Within MACE-MPA-0+D3(BJ) (machine-learned potential), RuO4 (ruthenium tetraoxide) (C2/c) (+0.75% uniaxial strain along [100]) is found to have an atomic volume of 16 Å3/atom.
Pb4Hg2S5Se (P3m1) was studied in PBEsol, where its atomic volume equals 32 Å3/atom.
Within PET-OMat-S (machine-learned potential), Sr2Bi2S7 (Imma) (at 2 GPa) is found to have an atomic volume of 26 Å3/atom.
Within SOGGA, Zr2AgAuHg4 (Amm2) is found to have an atomic volume of 19 Å3/atom.